DFT results

Within HSE06, CrTiSiC₃ in P3m1, #156 is found to have an E_form of 0.12 eV atom⁻¹.

NaAlSnTe₄ in I4̄, #82 was studied in AM05, where its E_form equals -0.40 eV atom⁻¹.

Within PET-OMAD-S (machine-learned potential), B₂Al₄Sb₅As in P3m1, #156 is found to have an E_form of 0.14 eV atom⁻¹.

Within PBEsol, Ca₄As₂BrI in R3̄m, #166 is found to have an E_form of -1.56 eV atom⁻¹.